Calculated properties

[r²SCAN+rVV10] monoclinic BiGeSe4 [P21/c]: cell volume per atom = 28.4 A^3/atom
[r²SCAN+rVV10] C5H4 [P1], (010) surface: surface energy γ = 0.13 J/m²
[r2SCAN meta-GGA] cubic V6InSn [Pm-3]: largest site-resolved magnetic moment = 1.58 Bohr magnetons, μ_0M = 0.00 T, modulus of the electron spin polarization P(E_F) = 0.00 %, magnetic energy difference ΔE = E_other − E_FM (lowest-energy other order) = -92 meV per magnetic atom
[r²SCAN+U] monoclinic AlV2O5 [C2/c]: elastic shear modulus = 85 GPa, E = 221 GPa